Calculated properties

Compound & Space group & Method & Result \\
\hline
KGeON & Pca21 & r2SCAN & average net Bader charge per K atom 0.83 e; average net Bader charge per Ge atom 2.21 e; average net Bader charge per O atom -1.37 e; average net Bader charge per N atom -1.68 e \\
RbKSn2Bi2 & P3m1 & r2SCAN+rVV10 & average net Bader charge per Rb atom 0.72 e; average net Bader charge per K atom 0.75 e; average net Bader charge per Sn atom -0.12 e; average net Bader charge per Bi atom -0.62 e \\
Gd3Pd6Sb5 & Pmmn & r2SCAN & average net Bader charge per Gd atom 1.63 e; average net Bader charge per Pd atom -0.62 e; average net Bader charge per Sb atom -0.23 e \\
Li7Sn2 & Cmmm & r2SCAN & average net Bader charge per Li atom 0.84 e; average net Bader charge per Sn atom -2.96 e \\
Ag$_{3}$ZnGa$_{2}$ & Pmmn, #59 & r2SCAN & average net Bader charge per Ag atom -0.17 e; average net Bader charge per Zn atom 0.23 e; average net Bader charge per Ga atom 0.14 e \\
ScWC$_{2}$ & R$\bar{3}$m, #166 & r2SCAN & average net Bader charge per Sc atom 1.71 e; average net Bader charge per W atom 1.80 e; average net Bader charge per C atom -1.76 e \\
SrLaAgTe$_{3}$ & Pnma, #62 & r2SCAN+rVV10 & average net Bader charge per Ag atom -0.02 e; average net Bader charge per Sr atom 1.51 e; average net Bader charge per La atom 1.73 e; average net Bader charge per Te atom -1.07 e \\
Sn$_{4}$Se$_{3}$S & Pmn2$_{1}$, #31 & r2SCAN+rVV10 & average net Bader charge per Sn atom 0.94 e; average net Bader charge per Se atom -0.91 e; average net Bader charge per S atom -1.04 e \\
Li$_{2}$Ba$_{4}$Cd$_{3}$As$_{6}$ & Cmcm, #63 & r2SCAN+rVV10 & average net Bader charge per Li atom 0.87 e; average net Bader charge per Ba atom 1.30 e; average net Bader charge per Cd atom 0.36 e; average net Bader charge per As atom -1.34 e \\
EuRe$_{2}$O$_{8}$ & P$\bar{3}$m1, #164 & r2SCAN+rVV10 & average net Bader charge per Eu atom 1.88 e; average net Bader charge per Re atom 2.92 e; average net Bader charge per O atom -0.97 e \\
LiCa4Ag3 & Pmm2 & r2SCAN & average net Bader charge per Li atom 0.82 e; average net Bader charge per Ca atom 1.28 e; average net Bader charge per Ag atom -1.88 e \\
Hf2Pd & Fd-3m & r2SCAN & average net Bader charge per Hf atom 1.10 e; average net Bader charge per Pd atom -2.20 e \\
LaVSn3 & P63/mmc & r2SCAN & average net Bader charge per La atom 1.46 e; average net Bader charge per V atom 0.71 e; average net Bader charge per Sn atom -0.72 e \\
Nb$_{3}$Ru$_{3}$Ge$_{2}$Si & P31m, #157 & r2SCAN & average net Bader charge per Nb atom 1.24 e; average net Bader charge per Ru atom -0.76 e; average net Bader charge per Ge atom -0.82 e; average net Bader charge per Si atom 0.18 e \\
Sr$_{2}$(CN$_{2}$)I$_{2}$ & C2/m, #12 & r2SCAN+rVV10 & average net Bader charge per Sr atom 1.59 e; average net Bader charge per C atom 1.71 e; average net Bader charge per N atom -1.67 e; average net Bader charge per I atom -0.77 e \\
BaSr$_{2}$SnCl$_{8}$ & Pmmm, #47 & r2SCAN+rVV10 & average net Bader charge per Ba atom 1.61 e; average net Bader charge per Sr atom 1.65 e; average net Bader charge per Sn atom 1.40 e; average net Bader charge per Cl atom -0.79 e \\